First-principles data

compound; space group; functional; largest atomic moment [μB]; magnetisation [T]; size of the spin polarisation at Fermi level [%]; lead of parallel spins over the best other order [meV per magnetic atom]
Co3Al2Si; P-3m1; DFT (r2SCAN); 0.65; 0.26; 55; 9